Simulation summary

| crystal | space group | functional | refractive index at 589 nm (at 9° from c) | refractive index at 589 nm (nearly perpendicular to the bc plane) | refractive index at 589 nm (along b) |
|---|---|---|---|---|---|
| Na3Ni2GaO6 | C2/m | r2SCAN+U shifted to the HSE06 gap | 1.93 | 2.28 | 2.52 |